formula; case; method; remark; result
oxygen vacancy with 2 incorporated hydrogen atoms near the interface of amorphous Al2O3 on amorphous InGaZnO4; 6.4 Å into the amorphous InGaZnO4 from interface 1; r²SCAN; "one site in one model; the defect moves or rebonds away from this site; a lower structure may be missing; the passivant doesn't stay bonded at the defect; its depth differs with its charge; not checked against measurements"; "binding energy against dissociation into 2 free H atoms (positive = bound), at EF = EV of amorphous InGaZnO4 8.22 eV; total energy gain from adding 2 free H atoms, with the Fermi level in the middle of the gap of amorphous InGaZnO4 6.71 eV; energy required to remove 2 H as free atoms, with EF at the CBM of amorphous InGaZnO4 5.20 eV"
O vacancy with added 2 H near the interface of orthorhombic Hf0.5Zr0.5O2(100) on amorphous SiO2; 0.3 Å into the orthorhombic Hf0.5Zr0.5O2 from interface 1; HSE06; "one site in one model; includes a wider rearrangement of the stack; not checked against measurements"; energy released on binding 2 free H atoms at constant charge +1 4.78 eV
oxygen vacancy with 2 incorporated hydrogen atoms near the interface of amorphous HfO2 on amorphous InGaZn4O7; 0.6 Å into the amorphous InGaZn4O7 from interface 1; HSE06; "one site in one model; not checked against measurements"; "energy released on binding 2 free H atoms at constant charge +1 3.84 eV; energy released on binding 2 free H atoms at constant charge 0 4.56 eV"
an O vacancy with added 2 H near the interface of amorphous Al2O3 on amorphous InGa3Zn2O8; 5.2 Å into the amorphous Al2O3 from interface 1; HSE06; "one site in one model; a lower structure may be missing; the passivant doesn't stay bonded at the defect; not checked against measurements"; "binding energy against dissociation into 2 free H atoms (positive = bound), at EF = EV of amorphous InGa3Zn2O8 10.59 eV; total energy gain from adding 2 free H atoms, with the Fermi level in the middle of the gap of amorphous InGa3Zn2O8 7.73 eV"
O vacancy decorated with 2 H near the interface of amorphous SiO2 on amorphous InGaZnO4 (model no. 2); 1.7 Å into the amorphous SiO2 from interface 1; HISS; "one site in one model; includes a wider rearrangement of the stack; the passivant doesn't stay bonded at the defect; an unsure charge correction; its depth differs with its charge; not checked against measurements"; "binding energy against dissociation into 2 free H atoms (positive = bound), at EF = EV of amorphous InGaZnO4 12.22 eV; total energy gain from adding 2 free H atoms, with the Fermi level in the middle of the gap of amorphous InGaZnO4 8.67 eV"
oxygen vacancy with 2 incorporated hydrogen atoms near the interface of amorphous HfO2 on amorphous In3GaZn2O8; 0.5 Å into the amorphous In3GaZn2O8 from interface 2; r²SCAN; "one site in one model; the defect moves or rebonds away from this site; a lower structure may be missing; not checked against measurements"; energy released on binding 2 free H atoms at constant charge +2 4.56 eV
O vacancy with added 2 H near the interface of SiO2 on the polar faces of 4H-SiC; 0.9 Å into the amorphous SiO2 from interface 1, the Si face, (0001), of 4H-SiC against SiO2; HISS; "one site in one model; not checked against measurements"; "energy released on binding 2 free H atoms at constant charge +1 4.73 eV; energy released on binding 2 free H atoms at constant charge 0 4.86 eV; binding energy (positive if bound) relative to 2 free H atoms (Fermi level at mid-gap of 4H-SiC) 4.86 eV; binding energy (positive if bound) relative to 2 free H atoms (Fermi level at the CBM of 4H-SiC) 4.86 eV"
O vacancy decorated with 2 H atoms close to the a-Al2O3/bixbyite-In2O3(001) interface; 7.3 Å into the bixbyite In2O3 from interface 1; HISS; "one site in one model; not checked against measurements"; "energy released on binding 2 free H atoms at constant charge +2 4.97 eV; binding energy (positive if bound) relative to 2 free H atoms (Fermi level at the CBM of bixbyite In2O3) 4.61 eV"
oxygen vacancy with 2 incorporated hydrogen atoms near the interface of amorphous HfO2 on amorphous InGaZnO4; 0.0 Å into the amorphous HfO2 from interface 1; HSE06; "one site in one model; includes a wider rearrangement of the stack; a lower structure may be missing; the passivant doesn't stay bonded at the defect; its depth differs with its charge; not checked against measurements"; "binding energy against dissociation into 2 free H atoms (positive = bound), at EF = EV of amorphous InGaZnO4 10.94 eV; total energy gain from adding 2 free H atoms, with the Fermi level in the middle of the gap of amorphous InGaZnO4 8.31 eV; energy required to remove 2 H as free atoms, with EF at the CBM of amorphous InGaZnO4 5.69 eV"
oxygen vacancy with 2 incorporated hydrogen atoms near the interface of amorphous Al2O3 on amorphous InGaZn4O7; 0.2 Å into the amorphous Al2O3 from interface 1; r²SCAN; "one site in one model; a nearby site is lower; a lower state of another sort isn't counted; a lower structure may be missing; the passivant doesn't stay bonded at the defect; not checked against measurements"; binding energy against dissociation into 2 free H atoms (positive = bound), at EF = EV of amorphous InGaZn4O7 6.76 eV
oxygen vacancy with 2 incorporated hydrogen atoms near the interface of amorphous HfO2 on amorphous InGa3Zn2O8; 6.3 Å into the amorphous InGa3Zn2O8 from interface 1; r²SCAN; "one site in one model; the passivant doesn't stay bonded at the defect; a nearby site is lower; a lower state of another sort isn't counted; not checked against measurements"; energy required to remove 2 H as free atoms, with EF at the CBM of amorphous InGa3Zn2O8 5.48 eV
oxygen vacancy with 2 incorporated hydrogen atoms near the interface of amorphous HfO2 on amorphous In2O3; 1.3 Å into the amorphous In2O3 from interface 1; HSE06; "one site in one model; a nearby site is lower; a lower state of another sort isn't counted; a lower structure may be missing; not checked against measurements"; energy released on binding 2 free H atoms at constant charge +2 4.57 eV
oxygen vacancy with 2 incorporated hydrogen atoms near the interface of amorphous HfO2 on amorphous SiO2; 0.3 Å into the amorphous HfO2 from interface 1; HISS; "one site in one model; a lower structure may be missing; not checked against measurements"; "energy released on binding 2 free H atoms at constant charge +2 4.60 eV; total energy gain from adding 2 free H atoms, with the Fermi level in the middle of the gap of amorphous HfO2 4.60 eV"
a regular As-As bond with added 2 H near the interface of Al2O3 on As-terminated In0.5Ga0.5As(001); 1.2 Å into the In0.5Ga0.5As from interface 1, the upper As-terminated (001) face of In0.5Ga0.5As against Al2O3; HSE06; "one site in one model; not checked against measurements"; "energy released on binding 2 free H atoms at constant charge +1 4.37 eV; energy released on binding 2 free H atoms at constant charge 0 4.26 eV; binding energy (positive if bound) relative to 2 free H atoms (Fermi level at the CBM of In0.5Ga0.5As) 4.26 eV"
oxygen vacancy with 2 incorporated hydrogen atoms near the interface of amorphous Al2O3 on amorphous In3GaZn2O8; 0.4 Å into the amorphous Al2O3 from interface 1; HSE06; "one site in one model; a lower structure may be missing; the passivant doesn't stay bonded at the defect; not checked against measurements"; "binding energy against dissociation into 2 free H atoms (positive = bound), at EF = EV of amorphous In3GaZn2O8 9.70 eV; total energy gain from adding 2 free H atoms, with the Fermi level in the middle of the gap of amorphous In3GaZn2O8 7.44 eV; energy required to remove 2 H as free atoms, with EF at the CBM of amorphous In3GaZn2O8 5.17 eV"
an O vacancy with added 2 H near the interface of amorphous Al2O3 on β-Ga2O3(-201); 1.1 Å into the amorphous Al2O3 from interface 1; r²SCAN; "one site in one model; a lower structure may be missing; the passivant doesn't stay bonded at the defect; a nearby site is lower; a lower state of another sort isn't counted; includes a wider rearrangement of the stack; its depth differs with its charge; not checked against measurements"; binding energy (positive if bound) relative to 2 free H atoms (Fermi level at the VBM of β-Ga2O3) 7.21 eV
Si vacancy with added 2 H near the interface of Si3N4 on Si(001); 3.8 Å into the Si from interface 1; HSE06; "one site in one model; includes a wider rearrangement of the stack; not checked against measurements"; "energy released on binding 2 free H atoms at constant charge +2 5.79 eV; binding energy (positive if bound) relative to 2 free H atoms (Fermi level at the VBM of Si) 5.79 eV"
regular Si-Si bond with added 2 H near the interface of SiO2 on Si(001) (model 2); 1.9 Å into the Si from interface 1; r²SCAN; "one site in one model; not checked against measurements"; "energy released on binding 2 free H atoms at constant charge +2 4.67 eV; energy released on binding 2 free H atoms at constant charge +1 4.45 eV"